{"compound": "SnTeS₄", "space_group": "Pmn2₁, no. 31", "system": "atomically thin sheet, 2-layer", "method": "TPSS", "hole mass (harmonic mean over directions) [m_e]": 0.549}
{"compound": "Y₂SSeH₂", "space_group": "P3̄m1, no. 164", "method": "SG4", "hole mass (harmonic mean over directions) [m_e]": 0.213}
{"compound": "Cs₂Te₃", "space_group": "Cmc2₁, no. 36", "method": "PBEsol", "remark": "doubtful", "hole mass (harmonic mean over directions) [m_e]": 0.556}
{"compound": "Cs₄RhO₄", "space_group": "C2/m, no. 12", "method": "PBEsol", "remark": "doubtful", "hole mass (harmonic mean over directions) [m_e]": 2.383}
{"compound": "Mg3Zn2CdSe3Te3", "space_group": "Cm", "method": "HSE06", "hole mass (harmonic mean over directions) [m_e]": 0.298, "energy of mixing from MgCdSeTe and MgZnSeTe in the R3m structure [meV/atom]": -1.275}
{"compound": "ZrS₂", "space_group": "R3̄m, no. 166", "method": "LDA", "hole mass (harmonic mean over directions) [m_e]": 0.623}
{"compound": "ordered SrPb₂I₂.₅Br₃.₅", "space_group": "Pm, no. 6", "method": "HSE06", "remark": "doubtful", "hole mass (harmonic mean over directions) [m_e]": 1.323}
{"compound": "Ba₂MgB₂S₆", "space_group": "C2/m, no. 12", "method": "LDA", "remark": "doubtful", "hole mass (harmonic mean over directions) [m_e]": 0.765}
{"compound": "PH4Br", "space_group": "P4/nmm", "method": "PBEsol+D3(BJ)", "hole mass (harmonic mean over directions) [m_e]": 2.307}
{"compound": "SrCaO4", "space_group": "C2/m", "method": "r²SCAN", "remark": "doubtful: it relaxed to a cell whose proportions differ from the given one's by over 8%", "hole mass (harmonic mean over directions) [m_e]": 2.590}
{"compound": "SnSiO4", "space_group": "P63mc", "method": "MS2", "remark": "doubtful", "hole mass (harmonic mean over directions) [m_e]": 2.893}
{"compound": "ordered In₀.₂₅Al₀.₂₅Ga₀.₅P₀.₅Sb₀.₅", "space_group": "P1, no. 1", "method": "HSE06", "hole mass (harmonic mean over directions) [m_e]": 0.202}
{"compound": "Rb₂AgBiCl₆", "space_group": "I4/m, no. 87", "method": "LDA", "hole mass (harmonic mean over directions) [m_e]": 0.558}
{"compound": "CdSnSCl₂", "space_group": "Cmcm, no. 63", "method": "LDA", "hole mass (harmonic mean over directions) [m_e]": 1.234, "shear modulus (Hill average) [GPa]": 18.44, "Young's modulus (Hill average) [GPa]": 48.20, "Poisson's ratio (Hill average)": 0.307}
{"compound": "ordered BaIn₀.₇₅Ga₀.₂₅Bi", "space_group": "P3m1, no. 156", "method": "PBEsol", "hole mass (harmonic mean over directions) [m_e]": 0.373, "energy of mixing from BaGaBi and BaInBi in the P3m1 structure [meV/atom]": 2.985}
{"compound": "RbKMgH₄", "space_group": "I4mm, no. 107", "method": "r²SCAN+rVV10", "remark": "doubtful", "hole mass (harmonic mean over directions) [m_e]": 1.521}
{"compound": "ZnGa2Se3Te", "space_group": "C2", "method": "r²SCAN", "hole mass (harmonic mean over directions) [m_e]": 0.333}
{"compound": "Ge₂TiSiO₈", "space_group": "Pmmm, no. 47", "method": "r²SCAN", "hole mass (harmonic mean over directions) [m_e]": 1.539, "energy of mixing from GeSiO4 and GeTiO4 in the Pmmm structure [meV/atom]": 14.27}
{"compound": "KNa2H3Cl6", "space_group": "C2/m", "method": "PBEsol", "remark": "doubtful", "hole mass (harmonic mean over directions) [m_e]": 1.407}
{"compound": "ordered Ga₀.₄Al₀.₆P₀.₆Sb₀.₄", "space_group": "Imm2, no. 44", "method": "WC", "hole mass (harmonic mean over directions) [m_e]": 0.203}
{"compound": "ordered Sr₂Sn₀.₅Si₀.₅O₄", "space_group": "F222, no. 22", "method": "AM05", "hole mass (harmonic mean over directions) [m_e]": 2.683, "energy of mixing from Sr2SiO4 and Sr2SnO4 in the Fddd structure [meV/atom]": 25.83}
{"compound": "Cs₃VO₂S₂", "space_group": "Imm2, no. 44", "method": "r²SCAN", "remark": "doubtful: it relaxed to a cell whose proportions differ from the given one's by over 8%", "hole mass (harmonic mean over directions) [m_e]": 1.969}
{"compound": "TaAsO₅", "space_group": "P4/n, no. 85", "method": "r²SCAN", "remark": "doubtful", "hole mass (harmonic mean over directions) [m_e]": 2.918}
{"compound": "ordered MgGeP₀.₅Sb₁.₅", "space_group": "C2, no. 5", "method": "mTASK", "hole mass (harmonic mean over directions) [m_e]": 0.222}
{"compound": "MgHgZn2S4", "space_group": "R3m", "method": "r²SCAN", "hole mass (harmonic mean over directions) [m_e]": 0.546}
{"compound": "ordered SrS₀.₂₅Te₀.₆₂₅Se₀.₁₂₅", "space_group": "Immm, no. 71", "method": "r²SCAN", "hole mass (harmonic mean over directions) [m_e]": 0.432, "energy of mixing from Sr4SSe3 and Sr4STe3 in the Cmmm structure [meV/atom]": 22.32}
{"compound": "Rb₂K₂Mg₄Bi₃Sb", "space_group": "I4mm, no. 107", "method": "r²SCAN+rVV10", "remark": "doubtful", "hole mass (harmonic mean over directions) [m_e]": 0.470}
{"compound": "Rb₂BaCd₂Se₃S", "space_group": "Cm, no. 8", "method": "AK13", "remark": "doubtful", "hole mass (harmonic mean over directions) [m_e]": 1.613}
{"compound": "BaAg₂HfSe₄", "space_group": "I222, no. 23", "method": "TASK", "hole mass (harmonic mean over directions) [m_e]": 0.402}
{"compound": "KCl₂F", "space_group": "P4/mmm, no. 123", "method": "r²SCAN", "remark": "doubtful", "hole mass (harmonic mean over directions) [m_e]": 2.145}
{"compound": "ScIn₂N₃", "space_group": "P3̄m1, no. 164", "method": "SCAN+rVV10", "hole mass (harmonic mean over directions) [m_e]": 0.420}
{"compound": "ordered PbSe₀.₂₅Te₀.₇₅", "space_group": "P1̄, no. 2", "method": "LDA", "remark": "doubtful", "hole mass (harmonic mean over directions) [m_e]": 0.077}